Computed values

Calculations on (C12H10O4N2)Cl2 (space group C2) with r²SCAN+rVV10 yield a band gap pressure coefficient of -109 meV/GPa, a calculated bandgap volume deformation potential αV of 1.68 eV, a calculated slope of the minimum direct gap vs. ln(V/V0) of 1.57 eV and a modulus of hydrostatic compression of 15.3 GPa. Calculations on MgIr2O6 (space group P42/mnm) with r2SCAN meta-GGA yield an interband contribution to ε2 at 3 eV of 5.0 and an interband contribution to ε2 at 5 eV of 4.2. Calculations on Ba2CaYCo8O14 (space group P1) with r²SCAN+U yield a second-order elastic constant C45 of 0.9 GPa, a second-order elastic constant C46 of -3.7 GPa and a second-order elastic constant C56 of 1.4 GPa. With r2SCAN meta-GGA, we obtain for L12 Pd3Pb an interband contribution to ε2 at 3 eV of 12 and an interband contribution to ε2 at 5 eV of 6.5. With r2SCAN meta-GGA, we obtain for LaY2Ni (space group P4/mmm) a partial DOS of La 5d states at EF per eV and La atom of 1.64, a partial DOS of La 4f states at EF per eV and La atom of 0.17, a partial DOS of Y 4d states at EF per eV and Y atom of 0.81 and a partial DOS of Ni 3d states at EF per eV and Ni atom of 0.49. Calculations on Sr3Pd3Sb (space group Cmcm) with r2SCAN meta-GGA yield a spectral reflectance R(λ) at 450 nm of 42 %, a spectral reflectance R(λ) at 550 nm of 44 %, a spectral reflectance R(λ) at 633 nm of 46 % and a spectral reflectance R(λ) at 650 nm of 46 %. Calculations on LiIrCdH6 (space group F-43m) with r2SCAN meta-GGA yield an energy separation ΔE to the next valence band of 0.02 eV. With r2SCAN meta-GGA, we obtain for Sr3In2Ge2 (space group Immm) a bare conduction-electron plasma energy Ep of 2.41 eV, a lowest of the three principal unscreened plasma energies of 0.92 eV, a first (lowest) plasmon energy of 0.65 eV, an onset of interband transitions of 0.70 eV, an extent of the optically clear region above the plasmon energy of 0.05 eV and an absorptance averaged over the solar spectrum in the opaque limit of 57 %.